Computed values

HfO2 (Pbca, no. 61)
functional: HSE06 hybrid DFT
IR intensity of the strongest mode (HSE06): 679 km/mol per formula unit
total IR intensity per unit volume (HSE06): 87.63 km/mol per Å³
relative contribution of the most intense peak to the total infrared intensity at the HSE06 level: 22 %
frequency of the highest optical mode at Γ calculated with the HSE06 hybrid functional, neglecting LO–TO splitting: 797 cm^-1
experimental value: HfO2 (monoclinic, P21/c): highest zone-centre phonon = 774 cm⁻¹ (highest Raman-active mode, Raman spectroscopy)

chrysoberyl (Al2BeO4)
functional: HSE06 hybrid DFT
IR intensity of the strongest mode (HSE06): 701 km/mol per formula unit
total IR intensity per unit volume (HSE06): 100.19 km/mol per Å³
relative contribution of the most intense peak to the total infrared intensity at the HSE06 level: 12 %
frequency of the highest optical mode at Γ calculated with the HSE06 hybrid functional, neglecting LO–TO splitting: 975 cm^-1